Compound; Symmetry; System; Functional; Result
trigonal Zr2HfS2Se4; P3m1, No. 156; -; r²SCAN+rVV10; electron band mass 0.53 mₑ
CaZrSiGeO7; P1; -1.6% biaxial strain in the (001) plane; SG4; computed Eg (direct) 4.655 eV